Calculated properties

NbTaP2 in Pm | r²SCAN | mean distance from the P site to its 5 nearest neighbours 2.489 Å